According to r2SCAN, a dilute Ir solute in C40 TaSi2 (P6422) has a solution energy of Ir on the Si site of 0.76 eV, a solution energy of Ir on the Si site at saturation of 2.24 eV, a misfit volume of substitutional iridium on the silicon sublattice of 4.9 Å³ and an Ir–vacancy binding energy for Ir on the Si site of 0.47 eV.